Calculated properties

We ran r2SCAN on Sc₅Rh₄Al (space group P4/mmm, tetragonal) and found that its nearest neighbours (Sc–Rh) is 2.76 Å and its nearest neighbours (Sc–Al) is 2.92 Å.
When Fr2RbGaF6 (space group Fm-3m) is calculated with r2SCAN, the nearest neighbours (Ga–F) is 1.91 Å, the nearest neighbours (Rb–F) is 2.71 Å and the nearest neighbours (Fr–F) is 3.29 Å.